Simulation summary

Crystal  Space group  System  Theory  Remark  Result
reaction Ru(cymene)(tmm)* → Ru(cyclo[C(C(CH3)2)CHCHC(CH3)CHCH])(tmm)* + H* on Ru(0001) precovered with 1.9 tmm per nm²  -  1.59 nm² cell, cymene: p-cymene, tmm: trimethylenemethane  harmonic transition-state theory on r2SCAN+rVV10//rev-vdW-DF2  the same calculation in rev-vdW-DF2 missed its lab check on clean surfaces' barriers; the barrier may be too high, as the path starts above the reactants' lowest state; any barrier to entering the layer is left out; may be too fast, as any rise to the separated fragments isn't counted  log₁₀ of the reaction probability per gas-surface collision at 300 °C, without blocking by the layer -0.6
monoanion [VO(C6H5O7)(OH)(H2O)]⁻ in water solution  -  octahedral, singlet, ligand bound by 1 alcohol O and 2 carboxyl O, protonated at carboxyl O; ligand, in any protonation state: citrate  B3LYP-D4/C-PCM with 12 explicit outer waters  -  mean bond length from V to the ligand's alcohol O 1.816 Å; mean vanadium–carboxyl oxygen bond length 2.156 Å; d_avg(V=O) 1.581 Å; mean V–O(hydroxo) distance 1.800 Å; average V–OH₂ bond length 2.059 Å; total number of HBs donated to the outer solvating waters 3
amorphous In-Ga-Zn-O (In:Ga:Zn = 2:1:3)  -  In atom (bonded to 5 O; to 4 O without the defect; 3.38 Å from the defect) at an O vacancy holding two H (charge 0; as two H on metals; the missing O was bonded to 3 In and 1 Zn; nearest metals In at 2.0 Å, In at 2.1 Å, Zn at 2.5 Å, In at 2.6 Å and Zn at 3.2 Å)  DFT-r2SCAN  not checked against measurements; a learned potential made the glass; with the core hole its sign may differ  In 1s XPS binding energy shift (initial-state approximation) referenced to the mean of all In sites in the defect-free film 0.28 eV; initial-state In 1s core-level shift (CLS) from the same atom's binding energy in the pristine structure -0.02 eV
clean (0001) surface of cobalt  -  surface Co atom (bonded to 9 Co, and to Cl of the adsorbate; 0.1 Å above the adsorbate-free surface's top heavy atom; one of 4 alike) beside intact adsorbed TaCl5, coverage 1.19 per nm²  r2SCAN ΔSCF on r2SCAN+rVV10 geometries  its lab check passed, but had no case like this; its calibration, in a metal, may not carry over; about the mean of a spin-split line  Co 2p3/2 core-level binding energy relative to E_F (calibrated against one experimental peak) 778.23 eV
non-crystalline In-Zn oxide of metal composition In:Zn = 1:2  -  In atom (with a share of the trapped electrons; neighbours O at 2.08, 2.08, 2.32 and 2.36 Å; nearest metal In at 2.91 Å; 3.43 Å from the defect) at interstitial H (charge -1; as a hydroxyl; nearest metals Zn at 2.5 Å, Zn at 2.6 Å, Zn at 2.7 Å, Zn at 2.8 Å and Zn at 2.9 Å)  HSE06 ΔSCF on r2SCAN geometries  not checked against measurements; a learned potential made the glass; it may ionize in a larger cell; metals trap two of the electrons, and in HSE06 such forms are almost never as stable as charge +1; includes a lasting rearrangement of the glass; without the cell's charged background, about 0.2 eV higher per unit of positive charge  In 3d binding energy relative to the average for indium in the defect-free film -0.50 eV
amorphous Ga-Zn oxide (Ga:Zn = 2:1)  -  Ga atom (with a share of the trapped electrons; neighbours O at 1.88, 1.92 and 2.06 Å; nearest metal Zn at 2.41 Å; 2.23 Å from the defect) at an O vacancy (charge 0; the missing O was bonded to 2 Ga and 2 Zn; nearest metals Zn at 2.1 Å, Ga at 2.2 Å, Ga at 2.2 Å, Zn at 2.3 Å and Ga at 3.5 Å)  DFT-r2SCAN  such values missed their lab check; a learned potential made the glass  ⁷¹Ga quadrupole coupling C_Q (eQV_zz/h) 30.6 MHz; quadrupolar asymmetry parameter η_Q 0.82
cubic ZnS (F-43m) with Br/(Br+S) = 1.56% (4.0×10²⁰ cm⁻³)  -  periodic array of neutral dopants, at the undoped r2SCAN lattice, no spin-orbit coupling  DFT-r2SCAN  the same calculation in HSE06 missed its lab check  Burstein–Moss shift of the undoped host at the same electron concentration in the rigid-band approximation 0.794 eV; m*_opt (undoped host, rigid bands, same electron concentration) 0.360 m_e; ħω_p (unscreened, undoped host in the RBA, equal electron density) 1.24 eV
Ni3Si  Pm-3m  vacancy-assisted Na migration, on Ni's site, paired with a vacancy of Ni  PBEsol on r2SCAN geometries  not checked against measurements; an upper bound; activation energies built on it missed their lab check  activation energy for migration in three dimensions 1.34 eV; maximum saddle-point energy of the dopant-moving jumps, with the lowest dopant–vacancy pair as zero 1.33 eV